At the r²SCAN+D3(BJ) level, monoclinic ScTaS6 in #6 shows an E_f of -1.21 eV atom⁻¹.
At the MACE-MPA-0 (machine-learned potential) level, neutral Vac_Ge in zincblende Si0.5Ge0.5 (32-atom cell, Ge-rich) shows an E_form of 2.55 eV.
According to LDA, Al_Ge (next to 4 Ge) in rhombohedral ordered Ge0.75Si0.25 in #160 (1 in 48) has a calculated occupied-unoccupied gap of 0.000 eV and a calculated largest spacing between adjacent energy levels near the Fermi level of 0.340 eV.
According to PBE+D3(BJ), a 2D sheet of rhombohedral ordered GaTe0.5Se0.5 in #160 (3 layers) has an average electron effective mass of 0.14 m₀.
At the LDA level, the monoclinic CoGe (110) surface (10.6 Å film) shows a WF of 4.90 eV.
According to HSEsol, a 2D sheet of BiVC2 (remark: doubtful) has a CBM depth below vacuum of 5.30 eV.
According to LDA, monoclinic Hf2ZrS3Se3 in #8 has a mh* (harmonic average over directions) of 0.335 m₀.
At the PBE level, Ba2TiSnO6 in Fm-3m shows an atomic volume of 13.8 Å^3/atom.
At the PBE level, Be4Se3S in P-43m shows an atomic volume of 16.6 Å^3/atom.
According to PBE, BaCaZrHfO6 in F-43m has an average high-frequency dielectric constant of 4.609, a directionally averaged long-wavelength refractive index of 2.147 and an extraordinary minus ordinary refractive index of 0.000.
At the PBE0@PBE level, tetragonal ordered Ge2.5Si0.5N4 in #82 shows a calculated largest spacing between adjacent energy levels near the Fermi level of 4.508 eV and a calculated occupied-unoccupied gap of 4.508 eV.
At the PBEsol level, a 2D sheet of C shows an average two-dimensional elastic modulus E2D of 239.5 N/m.
According to WC, the (11-20) surface of CdPb in P-6m2 (6.8 Å film) (remark: doubtful: it includes the strain energy of another functional's geometry) has a surface energy of 0.32 J/m².
According to HSE06, the trigonal ordered InP0.5Sb0.5 (11-20) surface in #156 (8.9 Å film) has a CBM depth below vacuum of 3.74 eV.
At the r²SCAN+D3(BJ) level, the trigonal YbMg2Sb2 (0001) surface in #164 (14.8 Å film) (remark: doubtful: it includes the strain energy of another functional's geometry) shows a surface energy of 0.74 J/m².
According to HSEsol, the hexagonal TiO2 (10-11) surface in #180 (3.9 Å film) has a CBM depth below vacuum of 4.34 eV. Experiment gives TiO2 (phase not stated) an electron affinity of 4 eV.
According to r2SCAN, tetragonal SbVO4 in #119 (remark: not the ground state) has a magnetization M of 0.33 μB per atom.
According to PBE, the (010) surface of HfZrSi2 in Pmc21 (5.3 Å film) has a nearest-neighbor distance averaged over all atoms of 2.567 Å, a slab thickness between the outermost nuclei of 4.222 Å and a minimum nearest-neighbour distance of 2.424 Å.
According to PBE, neutral Al_In in monoclinic ordered In0.25Al0.75N in #6 (32-atom cell) has a mean outward displacement of first-shell atoms from the defect site of -0.206 Å and a largest host-atom relaxation distance of 0.215 Å.
According to PBE+D3(BJ), a 2D sheet of rhombohedral YZrCl2 in #160 (2 layers) (remark: doubtful) has a WF of 4.91 eV.
According to PBEsol, A15 Mo3Si in Pm-3n has a D(E) averaged from about 0.4 eV below to about 0.4 eV above EF of 0.484 states/eV per atom.
At the r2SCAN level, a (10-11) film of Ni3S2 (about 8 Å thick, with V for the outermost Ni) shows a magnetization M of 0.34 μB per atom.
At the r²SCAN+rVV10 level, Al_B in a sheet of BN (1 in 16) (remark: doubtful) shows a CBM depth below vacuum of 1.74 eV.
At the PBEsol level, SnSiGe8C2 in Cm (remark: doubtful: the cell and its end members may not have kept one structure) shows an excess enthalpy over a mechanical mixture of Cm SnGe4C and Cm SiGe4C of -58.35 meV atom⁻¹.
According to PBE, monoclinic Ir2B3 in #12 has an a-axis length of 10.46 Å, a cell parameter along the b axis of 3.139 Å, a lattice parameter c of 6.191 Å, a crystallographic density Dx of 13.63 g/cm³, a nearest-neighbor distance averaged over all atoms of 2.011 Å and a lattice parameter β (conventional cell) of 90.40 degrees.
At the PBEsol level, MoAs2 in I4/mmm shows a D(E) averaged from about 0.2 eV below to about 0.2 eV above EF of 0.686 states/eV per atom and a Fermi velocity averaged over the Fermi surface of 5.598 10⁵ m/s.
At the PBE+D3(BJ) level, the trigonal CuAl3 (10-10) surface in #164 (7.2 Å film) shows a WF of 4.12 eV.
According to PW91, the orthorhombic ordered PbS0.6Se0.4 (010) surface in #71 (9.2 Å film) (remark: doubtful: it includes the strain energy of another functional's geometry) has a surface energy of 0.27 J/m².
According to SCAN, Co2Ge in Pnma has a D(E) averaged from about 0.4 eV below to about 0.4 eV above EF of 0.650 states/eV per atom, a spin polarisation of the electronic states near the Fermi level of -35.81 % and a maximum local spin moment of 1.156 μ_B.
At the SCAN level, the zincblende SiC (110) surface (9.2 Å film, hydrogen-capped) shows an ionization potential of 5.27 eV.
At the PBEsol level, neutral H_i in alpha-MoSi2 in #139 (27-atom cell) shows a largest host-atom relaxation distance of 0.153 Å.
At the PBE level, the orthorhombic IrNiSi2 (100) surface in #31 (5.2 Å film) shows a WF of 4.80 eV.